Simulation summary

Within EOM-CCSD, CsCl-type RbBr in Pm-3m is found to have a mean F-center absorption energy (EOM-CCSD) of 2.63 eV, an EOM-CCSD energy of the lowest component of the F-centre absorption band of 2.63 eV and an EOM-CCSD splitting of the F-centre absorption band of 0.00 eV.